Crystal	Space group	System	Functional	Remark	Ionisation energy [eV]
MgCu2SiS4	I-42m	(100) surface, 5.4 Å film	PBEsol	-	5.46
Pb4SnSSe4	I4/m	(100) surface, 9.5 Å film	MS-B86bl	-	4.45
TlRbCsSb(100) surface	Imm2, No. 44	9.2 Å film	HISS	-	2.44
CoAgCl3	-	Va_Cl^0 (site 1 of 3) in a sheet, 20-atom cell	r2SCAN	not the ground state; doubtful	6.14
CoI3	R-3	sheet, 2 layers	r2SCAN+rVV10	-	5.74
Cs2ThI6	Fm-3m	(111) surface, 6.9 Å film	MVS	-	6.56
MoO2Cl2	Cc, No. 9	isolated sheet, 1 layer	rVV10	-	8.15
InAuLa(010) surface	Pnma, No. 62	9.6 Å film	AM05	-	3.17
GaAl4PAs4	Imm2	(010) surface, 10.0 Å film	PBEsol	-	5.33
CBiO3	-	Va_C^0 in a sheet, 40-atom cell	HSE06	doubtful	5.15
Ga5P2As2Sb(100) surface	C2, No. 5	17.9 Å film	r2SCAN	-	4.88
Sb6S4Se2Te3	Cm, No. 8	isolated sheet, 2 layers	rVV10	doubtful	4.99
SrScAgSeTe2	Cmcm	(110) surface, 8.1 Å film	vdW-DF3-opt2	-	5.06
PbAgSeF(100) surface	P4/nmm, No. 129	12.3 Å film	optB88-vdW	-	4.97
Bi2MnMgS4Br2(100) surface	C2/m, No. 12	12.5 Å film	PBEsol	not the ground state	3.99
SrHgO2	-	(11-20) film, about 12 Å thick, with Mg for the outermost Hg	optB88-vdW	-	4.09
BiCa4Te2Br(100) surface	I4/mmm, No. 139	12.5 Å film	GAM	-	4.00
β-TeI	C2/m, No. 12	isolated sheet, 2 layers	HISS	-	6.68
V2Sr2O7(110) surface	C2/m, No. 12	11.8 Å film	r2SCAN	-	6.36
Ag2LaLiP2	-	(10-10) thin film, about 15 Å thick (on the ordered crystal's own axes)	HSE06	-	4.75
Zn2HgTe3(11-20) surface	P3m1, No. 156	4.4 Å film	PBEsol	-	5.27
Cd3Zn2S3Se2	Imm2	(100) surface, 8.1 Å film	HISS	-	6.61
NaAg2AsO4	I-42m	(100) surface, 9.9 Å film	LDA	-	5.85
chalcopyrite SnCdSb2(110) surface	-	9.2 Å film	HISS+SOC	-	5.05